formula & case & functional & shift of the vacuum level by the adsorbate (relative to the adsorbate-free surface) [eV] \\
\hline
α-cristobalite SiO$_2$(101) slab with single (Q3) silanols at a coverage of 4.9 nm⁻² & intact adsorbed EtCOOH, adsorption density 0.61 nm⁻² & r²SCAN on r²SCAN+rVV10 geometries & -0.22 \\